Computed values

According to DFT (PBEsol), Cr₃WSb₈ (P422) has a mixing energy relative to CrSb₂ and WSb₂ in the I4/mcm structure of -5.781 meV per atom, a Poisson's ratio (Voigt–Reuss–Hill average) of 0.301, a longitudinal sound velocity vl (polycrystalline) of 4.091 km s⁻¹, a S-wave velocity of the polycrystalline material of 2.182 km s⁻¹ and a ΘD (elastic) of 267.6 K.